First-principles data

HSE06 gives an isolated sheet of Al<sub>3</sub>GaTe<sub>2</sub>SeS (remark: doubtful: it includes the strain energy of another functional's geometry) a mixing energy relative to isostructural Al<sub>4</sub>Te<sub>2</sub>SeS and Ga<sub>4</sub>Te<sub>2</sub>SeS sheets of 11.06 meV/atom.